Q: What does sX-LDA give for Rb2CdPbTe4 (rubidium cadmium lead telluride) in I-42m, No. 121?
A: The computed Eg is 0.5 eV.

Q: What does DFT (LDA) give for MnFeSn2 intermetallic in P4/mmm, No. 123 (remark: not the ground state)?
A: The D(E) averaged from about 0.2 eV below to about 0.2 eV above EF is 1.168 states/eV per atom, the mean Fermi velocity ⟨vF⟩ is 2.562 10⁵ m/s, the spin polarisation of the electronic states near the Fermi level is -41.07 % and the highest spin magnetic moment among all atomic sites is 2.346 μ_B.